First-principles data

r2SCAN meta-GGA gives LiPrSn in P63mc, no. 186 a shear modulus of 40.7 GPa, a Young's modulus of 96.4 GPa, a Poisson ratio of 0.19, a density of 5.72 g/cm³, a hydrostatic bulk modulus of 50.8 GPa and a universal anisotropy index of 0.15. r2SCAN+rVV10 gives As2P in C2/m, no. 12 a shear modulus of 15.6 GPa, a Young's modulus of 38.3 GPa, a Poisson ratio of 0.23, a density of 3.90 g/cm³, a hydrostatic bulk modulus of 16.0 GPa and a universal anisotropy index of 6.9. r2SCAN meta-GGA gives SrCu6Sb2 in P4/mmm, no. 123 a shear modulus of 20.9 GPa, a Young's modulus of 57.0 GPa, a Poisson ratio of 0.36, a density of 7.23 g/cm³, a hydrostatic bulk modulus of 68.0 GPa and a universal anisotropy index of 6.0. r2SCAN meta-GGA gives Ca2ZnSbN in P4/mmm a shear modulus of 49.7 GPa, a Young's modulus of 121 GPa, a Poisson ratio of 0.21, a density of 4.66 g/cm³, a hydrostatic bulk modulus of 69.3 GPa and a universal anisotropy index of 0.33. r2SCAN+rVV10 gives Zn2TeSe in I-42d a shear modulus of 27.4 GPa, a Young's modulus of 71.2 GPa, a Poisson ratio of 0.30, a density of 5.57 g/cm³, a hydrostatic bulk modulus of 59.4 GPa and a universal anisotropy index of 0.79. r2SCAN meta-GGA gives Zn12Sn in I4/mmm, no. 139 a shear modulus of 32.0 GPa, a Young's modulus of 84.8 GPa, a Poisson ratio of 0.32, a density of 7.38 g/cm³, a hydrostatic bulk modulus of 79.7 GPa and a universal anisotropy index of 0.23. r2SCAN meta-GGA predicts that Pr2Fe2O3S2 in I4/mmm, no. 139 has a shear modulus of 49.3 GPa, a Young's modulus of 126 GPa, a Poisson ratio of 0.28, a density of 5.83 g/cm³, a hydrostatic bulk modulus of 89.5 GPa and a universal anisotropy index of 0.57. r2SCAN meta-GGA predicts that YAl6Si18O2N30 in P1 has a shear modulus of 123 GPa, a Young's modulus of 309 GPa, a Poisson ratio of 0.26, a density of 3.28 g/cm³, a hydrostatic bulk modulus of 214 GPa and a universal anisotropy index of 0.08. r2SCAN meta-GGA gives Ba2YReO6 in Fm-3m a shear modulus of 68.1 GPa, a Young's modulus of 178 GPa, a Poisson ratio of 0.31, a density of 7.28 g/cm³, a hydrostatic bulk modulus of 154 GPa and a universal anisotropy index of 0.08. r2SCAN meta-GGA predicts that TbMoO4F in P21/c, no. 14 has a shear modulus of 40.0 GPa, a Young's modulus of 105 GPa, a Poisson ratio of 0.31, a density of 5.69 g/cm³, a hydrostatic bulk modulus of 91.7 GPa and a universal anisotropy index of 0.16. r2SCAN meta-GGA gives Y2Ir4GeSi3 in P-4m2, no. 115 a shear modulus of 69.3 GPa, a Young's modulus of 185 GPa, a Poisson ratio of 0.34, a density of 10.9 g/cm³, a hydrostatic bulk modulus of 190 GPa and a universal anisotropy index of 0.02. r2SCAN meta-GGA predicts that MnPt4Al3 in R-3m has a shear modulus of 40.6 GPa, a Young's modulus of 113 GPa, a Poisson ratio of 0.40, a density of 13 g/cm³, a hydrostatic bulk modulus of 180 GPa and a universal anisotropy index of 4.9.